Simulation summary

trigonal V₅ZrCN₅ in P3m1 (biaxially strained by +2% in the (0001) plane) was studied in PET-OMat-S (machine-learned potential), where its strain energy per atom equals 12.76 meV/atom and its average of the two in-plane principal stresses (tension taken as positive) equals 10.47 GPa.
An isolated sheet of Nb₂PdS₆ (+1.2% equibiaxial in-plane strain) was studied in PET-OMAD-S (machine-learned potential), where its strain energy per atom equals 2.976 meV/atom and its average in-plane stress σ2D (+ tensile, − compressive) equals 1.206 N/m.
monoclinic ordered InAs₀.₂₅P₀.₂₅Sb₀.₅ in Pm (uniaxially strained by +2% along [100], zero transverse strain) was studied in PET-OMAD-S (machine-learned potential), where its strain energy per atom equals 2.400 meV/atom and its uniaxial stress (tension positive) equals 1.273 GPa.
rock-salt magnesia (+2.4% biaxial strain parallel to (001), zero out-of-plane strain) was studied in PBE, where its strain energy per atom equals 10.96 meV/atom and its average of the two in-plane principal stresses (tension taken as positive) equals 7.514 GPa.
hexagonal Ru₃LaAs₂ in P6/mmm (+1.6% biaxial strain parallel to (0001), zero out-of-plane strain) was studied in MACE-MPA-0 (machine-learned potential), where its strain energy per atom equals 8.826 meV/atom and its average of the two in-plane principal stresses (tension taken as positive) equals 4.752 GPa.
Within MACE-MPA-0 (machine-learned potential), Ge2COS in Cc (+1.5% biaxial strain in the (001) plane, other dimensions held) is found to have a strain energy per atom of 2.398 meV/atom and an average of the two in-plane principal stresses (tension taken as positive) of 1.356 GPa.
Within PBEsol, rhombohedral YAlO₃ (yttrium orthoaluminate) in R3̄c (uniaxially strained by -3.6% along [0001], zero transverse strain) is found to have a strain energy per atom of 16.70 meV/atom and a uniaxial stress (tension positive) of -14.91 GPa.
A sheet of PtSSe (-1.5% biaxial strain in its plane) was studied in GFN1-xTB (tight binding), where its strain energy per atom equals 3.760 meV/atom and its average in-plane stress σ2D (+ tensile, − compressive) equals -1.079 N/m.
Within PBEsol, MgZn3O4 in Cm (+3.6% shear strain between [010] and [100]) is found to have a strain energy per atom of 1.893 meV/atom and a τ of 1.426 GPa.
orthorhombic In₂ScN₃ in Cmc2₁ (+1% [001] uniaxial strain) was studied in PBE, where its strain energy per atom equals 0.512 meV/atom and its uniaxial stress (tension positive) equals 1.251 GPa.
Within PBEsol, orthorhombic Co₈WNbTi₂ in Pmm2 (biaxially strained by +2% in the (010) plane) (remark: doubtful) is found to have a strain energy per atom of 12.24 meV/atom.
Within MACE-MPA-0 (machine-learned potential), cubic GaNi₄CuSe₈ in F4̄3m (biaxially strained by -1.5% in the (110) plane) is found to have a strain energy per atom of 3.214 meV/atom and an average of the two in-plane principal stresses (tension taken as positive) of -1.810 GPa.
Within PET-MAD-S 1.6 (machine-learned potential), tetragonal GaIn₂P₃ in I4̄m2 (biaxially strained by -3% in the (110) plane) is found to have a strain energy per atom of 13.54 meV/atom and an average of the two in-plane principal stresses (tension taken as positive) of -3.187 GPa.
Within MACE-MPA-0 (machine-learned potential), AgMnO2 in Cmcm (+3% biaxial strain in the (001) plane) is found to have a strain energy per atom of 13.40 meV/atom and an average of the two in-plane principal stresses (tension taken as positive) of 5.042 GPa.
Within Tersoff (force field), rhombohedral ordered Ge₀.₄Si₀.₆ in R3m (+3.6% [112̄0]/[0001] shear strain) is found to have a strain energy per atom of 4.231 meV/atom and a τ of 1.784 GPa.
CaF2 in Pnma (-3% uniaxial strain along [010]) was studied in PET-OMat-S (machine-learned potential), where its strain energy per atom equals 3.305 meV/atom and its uniaxial stress (tension positive) equals -2.748 GPa.
Within GFN1-xTB (tight binding), InAlP2 in P3m1 (-1% biaxial strain in the (11-20) plane) is found to have a strain energy per atom of 1.843 meV/atom and an average of the two in-plane principal stresses (tension taken as positive) of -1.242 GPa.
Within SevenNet-0 (machine-learned potential), orthorhombic Hf₄CN₂ in Cmme (biaxially strained by +1.6% in the (001) plane) is found to have a strain energy per atom of 6.504 meV/atom and an average of the two in-plane principal stresses (tension taken as positive) of 4.616 GPa.
Within PBE+D3(BJ), hexagonal WS₂ (tungsten disulphide) in P6₃/mmc (-3% biaxial strain parallel to (0001), zero out-of-plane strain) is found to have a strain energy per atom of 32.57 meV/atom and an average of the two in-plane principal stresses (tension taken as positive) of -10.46 GPa.
Ta2O5 in Pmmn (+2% biaxial strain in the (100) plane) was studied in PBE, where its strain energy per atom equals 10.48 meV/atom and its average of the two in-plane principal stresses (tension taken as positive) equals 5.806 GPa.
Within PET-OMat-S (machine-learned potential), orthorhombic Al₃Pt₅ in Pbam (biaxially strained by +1.2% in the (001) plane) is found to have a strain energy per atom of 2.734 meV/atom and an average of the two in-plane principal stresses (tension taken as positive) of 2.447 GPa.
monoclinic BiCo₂AuO₄ in C2/m (-3% biaxial strain parallel to (001), zero out-of-plane strain) was studied in PBEsol (remark: doubtful), where its strain energy per atom equals 28.55 meV/atom.
Within PBE, trigonal ordered Sn₀.₂₅Si₁.₂₅Ge₀.₅C in P3m1 (-2.4% [11̄00] uniaxial strain) (remark: doubtful) is found to have a strain energy per atom of 3.511 meV/atom.
trigonal ordered MoSe₁.₅Te₀.₅ in P3m1 (uniaxially strained by -1.5% along [112̄0], zero transverse strain) was studied in LDA, where its strain energy per atom equals 2.774 meV/atom and its uniaxial stress (tension positive) equals -2.889 GPa.
Within PBE, monoclinic SnGeSi₁₀ in Cm (+2.25% [001]/[010] shear strain) is found to have a strain energy per atom of 1.993 meV/atom and a τ of 1.298 GPa.
Within PBEsol, an isolated sheet of Li₄OI₂ (+2.25% equibiaxial in-plane strain) is found to have a strain energy per atom of 3.623 meV/atom and an average in-plane stress σ2D (+ tensile, − compressive) of 1.212 N/m.
monoclinic ordered Zr₀.₅Ti₀.₅O₂ in P2/c (biaxially strained by +1.2% in the (001) plane) was studied in PBEsol, where its strain energy per atom equals 2.835 meV/atom and its average of the two in-plane principal stresses (tension taken as positive) equals 3.119 GPa.
Within PBEsol, chalcopyrite silver indium diselenide (biaxially strained by -2% in the (001) plane) is found to have a strain energy per atom of 2.955 meV/atom and an average of the two in-plane principal stresses (tension taken as positive) of -0.862 GPa.
hexagonal PbTaSe₂ in P6̄m2 (-1% [112̄0] uniaxial strain) was studied in LDA (remark: doubtful), where its strain energy per atom equals 0.827 meV/atom.
Within MACE-MPA-0 (machine-learned potential), K2ReCl3Br3 in R3m (+1.5% shear strain between [0001] and [1-100]) is found to have a strain energy per atom of 0.086 meV/atom and a τ of 0.081 GPa.
Within PBEsol, tetragonal NbAs (niobium arsenide) in I4₁md (biaxially strained by -1% in the (110) plane) is found to have a strain energy per atom of 4.900 meV/atom and an average of the two in-plane principal stresses (tension taken as positive) of -4.380 GPa.
Within MEAM (force field), tetragonal Ni₂CoFe₃ in P4/mmm (biaxially strained by -1% in the (001) plane) is found to have a strain energy per atom of 1.994 meV/atom and an average of the two in-plane principal stresses (tension taken as positive) of -2.847 GPa.